DFT results

AsKSe5Si3 (P1), share: 16 | PBE0 with 16% exact exchange | energy gap E_g from PBE0 with a mixing parameter of 16%: 2.66 eV
Mn3Ni4Be2Bi (P4/nmm) | r²SCAN+rVV10 | volumetric mass density: 8.01 g/cm3 | cohesive energy: 4.28 eV per atom | density of states at the Fermi energy: 0.32 per eV per atom